fcc Cu(111) / 7 atomic planes of Ta-terminated rock-salt TaN(111) / 4 atomic planes of hcp Ru(0001) / fcc Cu(111) junction, listed from the bottom up, matched at 13:9:12:13 surface cells, strained by up to 1.6%, each crystal's close-packed rows turned from the last one's by 14° then 30° then 16°, the two leads aligned / r2SCAN (remark: an idealized interface; a lower structure may exist) / net Bader charge per unit area of the lower Cu -4.4 e/nm² / Q_Bader/A of the TaN 10.2 e/nm² / Bader net charge per nm² of interface, Ru -6.1 e/nm² / Q_Bader/A of the upper Cu 0.3 e/nm²
the fcc Cu(111) / Sc-terminated CrB-type ScSi(010) junction, listed from the bottom up, matched at 16:6 surface cells, strained by up to 0.9%, each crystal's close-packed rows turned from the last one's by 5° / r2SCAN (remark: an idealized interface) / net Bader charge per unit area of the lower Cu -2.9 e/nm² / net Bader charge per area of the upper ScSi 2.9 e/nm²
fcc-Cu(111)/rs-TaN(001)/fcc-Cu(111) with a 4-atomic-layer TaN film, lowest layer named first, shared in-plane supercell holding 5:3:5 surface cells, peak strain 2.8%, angle between close-packed rows across the lower interface 14°, across the upper 14°, metal on both sides oriented alike / r2SCAN (remark: an idealized interface) / net Bader charge per unit area of the lower Cu -3.3 e/nm² / Q_Bader/A of the TaN 6.6 e/nm² / Q_Bader/A of the upper Cu -3.3 e/nm²
the fcc Cu(111) / 4 atomic planes of W2N (fcc metal with ordered N in half of its octahedral holes)(001) / fcc Cu(111) junction, listed from the bottom up, matched at 10:3:10 surface cells, strained by up to 1.4%, each crystal's close-packed rows turned from the last one's by 14° then 14°, the two leads twinned / r2SCAN (remark: an idealized interface) / net Bader charge per unit area of the lower Cu -1.2 e/nm² / Q_Bader/A of the W2N 2.5 e/nm² / Q_Bader/A of the upper Cu -1.2 e/nm²
contact between (111)-oriented fcc Cu and (110)-oriented CsCl-type ScAl, stacking from bottom to top, 20:7 coincidence cell, strain ≤ 0.9%, close-packed rows rotated by 6° from one crystal to the next / r2SCAN (remark: an idealized interface) / net Bader charge per unit area of the lower Cu -6.1 e/nm² / net Bader charge per area of the upper ScAl 6.1 e/nm²
fcc-Cu(111)/rs-TiN(001)/fcc-Cu(111) with a 6-atomic-layer TiN film, lowest layer named first, shared in-plane supercell holding 5:3:5 surface cells, peak strain 2.3%, angle between close-packed rows across the lower interface 14°, across the upper 14°, metal on both sides oriented alike / r2SCAN (remark: an idealized interface) / net Bader charge per unit area of the lower Cu -1.0 e/nm² / Q_Bader/A of the TiN 2.0 e/nm² / Q_Bader/A of the upper Cu -1.0 e/nm²
fcc Cu(111) / L12 Al3Sc(111) junction, stacking from bottom to top, 16:3 coincidence cell, strain ≤ 0.5%, close-packed rows rotated by 30° from one crystal to the next / r2SCAN (remark: an idealized interface) / net Bader charge per unit area of the lower Cu -6.0 e/nm² / net Bader charge per area of the upper Al3Sc 6.0 e/nm²
fcc Cu(111) / 1 atomic plane of hcp Ti(0001) / fcc Cu(111) junction, written from the bottom layer up, lattice-matched with 4:3:4 surface cells, strains up to 0.4%, close-packed rows misoriented by 30° at the lower interface and 30° at the upper, upper lead a twin of the lower / r2SCAN (remark: an idealized interface; a layer is distorted or partly rebuilt) / net Bader charge per unit area of the lower Cu -6.1 e/nm² / Bader net charge per nm² of interface, Ti 15.5 e/nm² / Q_Bader/A of the upper Cu -9.4 e/nm²